a single W adatom on Cu(111) with 0.25 ML Ga substituted into the top layer was studied in RPBE (remark: not checked against measurements; functionals disagree on its spin; the added element's arrangement is assumed), where its hopping diffusion barrier in the easiest direction equals 0.122 eV and its barrier for exchange with a surface atom equals 0.434 eV.
Within r²SCAN, a Ga atom (with a share of the trapped electrons; neighbours O at 1.89, 1.95 and 2.00 Å; nearest metal Ga at 2.48 Å; 1.83 Å from the defect) at an O vacancy holding one H (charge -1; as H on metal; the missing O was bonded to 3 Ga; nearest metals Ga at 1.5 Å, Ga at 1.8 Å, Ga at 2.2 Å, Ga at 3.3 Å and Ga at 3.4 Å) in amorphous Ga2O3 (remark: a learned potential made the glass; metals trap two of the electrons) is found to have a gain of s electrons in the atom's sphere (relative to the same atom without the defect) of 0.15.
Within HSE06, a F–Ti defect pair ($\mathrm{F_{O}}$–$\mathrm{Ti_{Hf}}$) in HfZrO$_{4}$ in Pc, No. 7 (polar orthorhombic polymorph, (001) planes occupied alternately by hafnium and zirconium, net charge 0, electron spin 1/2, at the oxygen position averaging 2.11 Å from 2 Hf and 1 Zr, symmetry close to C1) is found to have a net spin on all the F atoms of 0.01 electrons, a net spin on all the Hf atoms of 0.00 electrons, a net spin on all the O atoms of 0.06 electrons, a net spin on all the Ti atoms of 0.91 electrons and a net spin on all the Zr atoms of 0.01 electrons.
A substitutional Mn impurity at the Ga site ($\mathrm{Mn_{Ga}}$) in GaAs (charge 0, spin 2, about C3v symmetry, nucleus: As with 4 Ga at 2.44 to 2.45 Å, 6.21 Å from the atom with the most spin, mean of 6 alike) was studied in DD-PBE0 on HSE06 geometries (remark: the isotropic part lacks core polarization), where its isotropic ⁷⁵As hyperfine coupling a equals 6.14 MHz and its axial ⁷⁵As hyperfine coupling b (A∥ = a + 2b) equals 0.61 MHz.
Within LAK on r²SCAN geometries, a Ga atom (bonded to 4 O; 2.54 Å from the defect) at an O vacancy (charge +2; the missing O was bonded to 2 In, 1 Ga and 1 Zn; nearest metals In at 2.1 Å, Zn at 2.3 Å, Ga at 2.5 Å, In at 2.7 Å and In at 3.4 Å) in amorphous 4:2:3 indium-gallium-zinc oxide (remark: such values missed their lab check; a learned potential made the glass) is found to have a quadrupole coupling C_Q of ⁷¹Ga of -28.1 MHz.
Within r²SCAN-D4//ωB97X-D3(BJ), RhF$_{6}$ + Zn(C$_{2}$H$_{5}$)$_{2}$ → Rh(C$_{2}$H$_{5}$)F$_{5}$ + Zn(C$_{2}$H$_{5}$)F (gas-phase ligand exchange) (remark: not checked against measurements) is found to have a transition-state enthalpy at 298 K (relative to the separated reactants, quartet path, step 1 of 2) of -234.3 kJ/mol.
Within r²SCAN, interstitial C ($\mathrm{C_{i}}$) diffusion in WN in Pm$\bar{3}$m, No. 221 (on the way C takes a site of N and pushes that atom out, at the highest saddle for diffusion in three dimensions, C next to 1 N) (remark: rough, from a coarse k-mesh) is found to have a relaxation volume of 10.2 Å³.
The band of the Si-O stretch of OH bonded to Hf and Si (one mode per cell) at the reacting site after the step Hf-O-H* + ZrCl4 → Hf-O-ZrCl3* + HCl (earlier: HfCl4 binds at O-H and loses Cl as HCl, then H2O replaces the grafted group's Cl with OH, releasing HCl (three times)) on SiO$_{2}$(101) (α-cristobalite, 4.9 single silanols/nm²) (lateral cell size 1.6 nm²) was studied in rev-vdW-DF2 (remark: not checked against measurements; the product may have lower forms; less sure, as it couples to atoms that were held), where its infrared intensity (per cell, field normal to the surface) equals 5.6 km/mol.
A Sn–vacancy defect pair ($\mathrm{Sn_{Ga}}$–$\mathrm{V_{Zn}}$) in InGaZnO$_{4}$ in P2/m, No. 10 (ordered cations, spin moment of 1 μB in the 0 charge state and 0 μB in the -1 charge state) was studied in HISS (remark: one charge is never the lowest (negative U); such barriers missed their lab check, and real ones can be far lower), where its classical capture barrier from the configuration-coordinate curves (electron capture at charge 0) equals 0.31 eV, its Marcus capture barrier (electron capture at charge 0) equals 0.37 eV and its Marcus capture barrier (hole capture at charge -1) equals 0.01 eV.
Within r²SCAN ΔSCF, an In atom (with a share of the trapped electrons; neighbours O at 2.07, 2.21, 2.34 and 2.47 Å; nearest metal In at 2.72 Å; 2.84 Å from the defect) at interstitial H (charge -1; as a hydroxyl; nearest metals Ga at 2.3 Å, Zn at 2.6 Å, Ga at 2.6 Å, In at 2.8 Å and In at 2.8 Å) in amorphous 2:1:3 indium-gallium-zinc oxide (remark: not checked against measurements; a learned potential made the glass; metals trap two of the electrons, and in HSE06 such forms are almost never as stable as charge +1; includes a lasting rearrangement of the glass; without the cell's charged background, about 0.2 eV higher per unit of positive charge) is found to have a core-level In 3d binding-energy shift (relative to its element's mean in the defect-free film) of -0.18 eV.
The recoil ejection of Ti from the surface of initially clean TiN(100) in which N is replaced by 3 Cl, 2.8 per square nanometre (0 K, 0.71 nm² cell, one trajectory: Ti kicked outward along the normal with 9.7 eV, 1 Ti-N and 4 Ti-Cl bonds to the surface, 0.48 Å below the topmost atom) was studied in r²SCAN molecular dynamics, where its kinetic energy of the Ti along the normal (at 8.67 fs) equals 8.60 eV, its kinetic energy of the Ti along the normal (at 18.09 fs) equals 7.66 eV, its kinetic energy of the Ti along the normal (at 26.35 fs) equals 6.83 eV, its kinetic energy of the Ti along the normal (at 37.24 fs) equals 5.02 eV, its kinetic energy of the Ti along the normal (at 50.48 fs) equals 3.12 eV and its kinetic energy of the Ti along the normal (at 64.02 fs) equals 2.07 eV.
Within HISS, an O dangling bond (backed by two Al) with F in place of the O near the interface of amorphous Al2O3 on monolayer MoS2 (depth in a-Al$_{2}$O$_{3}$ = 1.7 Å, relative to interface 1) (remark: one site in one model; not checked against measurements) is found to have a passivation reaction energy (negative if exothermic) exchanging atoms with F2 molecules and O2 molecules (Fermi level at mid-gap of monolayer MoS2) of -2.95 eV.
GaN in F$\bar{4}$3m, No. 216 (tensile loading in the [100] direction, uniaxial stress state) was studied in GGA-PBEsol (remark: the same calculation in r2SCAN missed its lab check; in r2SCAN an instability sets in before the peak), where its ideal tensile strength (first peak of the true stress) equals 70.2 GPa.
Within HSE06, an O interstitial near the Al$_{2}$O$_{3}$/Al$_{0.25}$Ga$_{0.75}$N(0001) interface (d = 3.8 Å into a-Al$_{2}$O$_{3}$ from interface 1 (Al$_{0.25}$Ga$_{0.75}$N Ga face (0001) / Al$_{2}$O$_{3}$), 2×Al + 1×O in the 0 state, 3×Al in the -2 state) (remark: one site in one model; this method missed its lab check) is found to have an isotropic O-17 hyperfine coupling of the atom with the most spin (charge state -1) of -59.7 MHz.
A substitutional Sc impurity at the Mg site ($\mathrm{Sc_{Mg}}$) in MgO (total magnetic moment 0 μB for q = +1 and 1 μB for q = 0) was studied in HISS, where its mass-weighted displacement ΔQ between the charge states (+1/0) equals 1.16 amu^½ Å and its largest displacement of an atom between the charge states (+1/0) equals 0.12 Å.
Within PBE0-D3(BJ)//ωB97X-D3(BJ), the gas-phase dissociative ionization e⁻ + CrO2(OH)(OtBu) → CrO(OH)(OtBu) + O⁺ + 2 e⁻ (remark: not checked against measurements; the double hybrid and the other functionals disagree) is found to have a thermochemical threshold energy at 0 K of 17.92 eV.
a 3-atom Co cluster on bare IrO2(110) (lowest flat-lying form) was studied in r²SCAN+rVV10 (remark: may include a change of the surface itself; the thin slab distorts), where its shortest Co-Co distance within the cluster equals 2.43 Å, its shortest distance to a surface O atom equals 1.87 Å, its net Bader charge on the cluster equals 1.83 e, its net Hirshfeld spin moment on the cluster equals 7.0 μB and its adhesion energy against the free cluster frozen in this shape (positive if bound) equals 9.00 eV.
Within ωB97M-V/C-PCM//B3LYP-D4, the oxidation of the Si-Si bond of SiH(OH)-Si by peracetic acid with HF in water, on an edge of a ten-atom silicon cage capped with H as on a (100) face (cluster model) (3 additional explicit water molecules, 1 M preassociated etchant, stepwise oxidation) (remark: this method missed its lab check) is found to have a Gibbs energy barrier at 25 °C (largest rise from the reactants or any minimum reached first) of 86.2 kJ/mol and a log10 of the Eyring rate per bond in s⁻¹ (25 °C, 1 mol/L of preassociated etchant) of -2.3.
A C atom (in C8H10O2Ru; bonded to 2 H, C and Ru; one of 2 alike) of the adsorbed product of the step Ru(dmbd)(CO)3 → Ru(dmbd)(CO)2* + CO* (dmbd = 2,3-dimethylbutadiene) on Pt(111), with a quarter layer of O in fcc hollows (2×2) (coverage 0.94 per nm²) was studied in PBEsol ΔSCF on r²SCAN+rVV10 geometries (remark: not checked against measurements; the program warned about the relaxation's electronic state; the product may have lower forms), where its core-level C 1s binding-energy shift (relative to C bonded to 2 H, C and Ru in gaseous Ru(dmbd)(CO)3, after adding the adsorbate-free surface's work function) equals -0.24 eV.
Within LC-ωPBE-D3(BJ)/SMD//B3LYP-D4, the aqueous oxidation of the Si-Ge bond of SiH2-Ge on an edge of a ten-atom cage cut from silicon and capped with H, as on a (100) face, with Si elsewhere (a cluster model of SiGe) by peracetic acid (+3 explicit H2O, 1 M etchant, 1-step oxidation) (remark: this method missed its lab check; a structure keeps a stray imaginary mode) is found to have a Gibbs energy of the transition state relative to the separated reactants (Ge-O forms, Si-O forms, Si-Ge breaks, O-O breaks and H transfer, 25 °C) of 137.6 kJ/mol.
gaseous VCl2 (name: vanadium dichloride) was studied in binary-encounter-Bethe (BEB) theory on G0W0 levels//ωB97X-D3(BJ) (remark: not checked against measurements), where its total electron-impact ionization cross section at 70 eV equals 10.6 Å², its total electron-impact ionization cross section at 100 eV equals 10.3 Å², its total electron-impact ionization cross section at 200 eV equals 8.17 Å², its total electron-impact ionization cross section at 500 eV equals 4.83 Å² and its total electron-impact ionization cross section at 1000 eV equals 2.94 Å².
the gas-phase dissociative ionization e⁻ + Re(NMe2) → Re + NMe2⁺ (rearranged) + 2 e⁻ was studied in B2GP-PLYP-D3(BJ)//ωB97X-D3(BJ) (remark: not checked against measurements), where its thermochemical threshold energy at 0 K equals 8.06 eV.
Within HSE06 on r²SCAN geometries, an O atom (bonded to 1 Ga and 3 Zn; to 1 Ga and 2 Zn without the defect; 3.25 Å from the defect) at an O vacancy with one H 2.2 Å away (charge -1; as H on metal; the missing O was bonded to 2 Ga and 2 Zn; the metals nearest to the vacant site are Ga at 1.4 Å, Ga at 1.6 Å, Zn at 2.1 Å, Zn at 2.6 Å and Zn at 2.7 Å) in amorphous Ga-Zn oxide (Ga:Zn = 1:1) (remark: such values missed their lab check; a learned potential made the glass; metals trap two of the electrons) is found to have a quadrupole coupling C_Q of ¹⁷O of 3.23 MHz.
Within r²SCAN molecular dynamics, the recoil ejection of AlF from the surface of (111) surface of aluminum, initially bare, with 10.9 fluorine atoms added per square nanometer (kick along the outward normal to the group AlF as a whole with ligands that it shared with its neighbours, which has 6 Al-Al and 1 F-Al bonds to the surface and whose Al lies 4.28 Å below the highest atom, 0.83 nm² cell at 0 K) (remark: this method missed its lab check on differences between elements' cohesive energies; it probably has to squeeze past another atom; the threshold for a recoil of one of its atoms alone could be quite different) is found to have a threshold recoil energy of 4.26 eV and a ratio of the threshold recoil energy to the frozen-atom removal energy of 0.93.
Ge on Y's site next to Si on Y's site in cubic Y2O3 in Ia-3 (charge +1, spin 1/2, on the Y site with 6 O at a mean 2.28 Å and the Y site with 6 O at a mean 2.28 Å, about C1 symmetry, nucleus: O with 3 Y at 2.17 to 2.24 Å, 2.59 Å from the atom with the most spin, the lower in isotropic coupling's size of 2 such) was studied in r²SCAN on HSE06 geometries (remark: this charge is never the stable one), where its quadrupole coupling eQVzz/h of ¹⁷O equals -2.00 MHz and its net spin on the atom (in its Voronoi cell) equals 0.075 electrons.
tantalum at the symmetric [$\bar{1}$11] tilt boundary Σ7 (321) of fcc iridium (substitutional at Ir site, 3.62 solute atoms/nm²) was studied in r²SCAN + Landauer transport (remark: this method missed its lab check on pure metals' clean boundaries; may not be converged), where its specific resistance added to the clean boundary's equals 0.107 fΩ m², its specific resistance equals 0.862 fΩ m², its mean electron reflection probability equals 63.4 % and its Landauer conductance per area equals 0.7349 ×10¹⁵ S/m².
Within PBEsol on HSE06 geometries, a Si dangling bond (backed by two Si and one O) with added F (charge 0; 0.2 Å into the amorphous SiO2 from the Si/SiO2 interface at the channel's lower face; nearest its centre are F at 0.8 Å, Si at 0.8 Å and O at 2.0 Å) in a stack of La-doped HfO2/SiO2 on Si(001) (remark: atoms' shifts narrowly missed their lab check; one small model of the interface) is found to have an initial-state Si 2p binding-energy shift caused by the defect (one atom 0.8 Å from the defect's centre) of 0.63 eV, an initial-state O 1s binding-energy shift caused by the defect (one atom 2.0 Å from the defect's centre) of 0.11 eV, an initial-state Si 2p binding-energy shift caused by the defect (mean over 2 atoms 2.7 Å from the defect's centre) of 0.00 eV, an initial-state Si 2p binding-energy shift caused by the defect (one atom 3.6 Å from the defect's centre) of 0.06 eV, an initial-state O 1s binding-energy shift caused by the defect (one atom 3.8 Å from the defect's centre) of -0.04 eV and an initial-state O 1s binding-energy shift caused by the defect (one atom 3.9 Å from the defect's centre) of 0.00 eV.
An O atom (bonded to 1 In, 1 Ga and 1 Zn; 3.46 Å from the defect) at an O vacancy (charge 0; the missing O was bonded to 2 Ga and 1 Zn; nearest metals Ga at 1.5 Å, Zn at 1.8 Å, In at 2.5 Å, Ga at 3.0 Å and Zn at 3.2 Å) in amorphous 2:3:1 indium-gallium-zinc oxide was studied in r²SCAN (remark: such values missed their lab check; a learned potential made the glass; the sign means little, as η is near 1), where its quadrupole coupling C_Q of ¹⁷O equals -3.12 MHz and its field-gradient asymmetry η equals 0.93.
Within r²SCAN, Sb migration by the interstitial mechanism in WSi2 in I4/mmm (remark: not checked against measurements; may not be converged with the cell's size) is found to have a solution energy at the highest saddle (against bulk Sb) of 12.01 eV.
A Ti–Zr defect pair ($\mathrm{Ti_{Hf}}$–$\mathrm{Zr_{Hf}}$) in monoclinic HfO$_{2}$ in P2$_{1}$/c, No. 14 (charge +1, spin 1/2, about C1 symmetry, nucleus: O with 1 Ti at 2.06 Å, 1 Zr at 2.24 Å and 1 Hf at 2.27 Å, with the most spin) was studied in r²SCAN on HSE06 geometries, where its quadrupole coupling eQVzz/h of ¹⁷O equals -11.2 MHz and its net spin on the atom (in its Voronoi cell) equals 0.691 electrons.
Within LAK on r²SCAN geometries, a Zn atom (bonded to 4 O; 2.82 Å from the defect) at an O vacancy holding one H (charge -1; as H on metal; the missing O was bonded to 3 In; nearest metals In at 2.1 Å, In at 2.2 Å, In at 2.3 Å, Zn at 3.1 Å and Zn at 3.2 Å) in amorphous InZnO_x (In/Zn = 1/1) (remark: such values missed their lab check; a learned potential made the glass; it may ionize in a larger cell; metals trap two of the electrons, and in HSE06 such forms are almost never as stable as charge +1) is found to have a quadrupole coupling C_Q of ⁶⁷Zn of 22.2 MHz.
Within G0W0@ωB97X-D3(BJ)//ωB97X-D3(BJ), gaseous MoO2(Me-amd)2 (name: bis(N,N'-dimethylacetamidinato)dioxomolybdenum) (remark: not checked against measurements) is found to have a binding energy of occupied level 19 (counted from the highest, with levels of like energy grouped) of 15.7 eV, a binding energy of occupied level 20 (counted from the highest, with levels of like energy grouped) of 16.4 eV, a binding energy of occupied level 21 (counted from the highest, with levels of like energy grouped) of 16.5 eV, a binding energy of occupied level 22 (counted from the highest, with levels of like energy grouped) of 17.5 eV, a binding energy of occupied level 23 (counted from the highest, with levels of like energy grouped) of 21.2 eV and a binding energy of occupied level 24 (counted from the highest, with levels of like energy grouped) of 23.1 eV.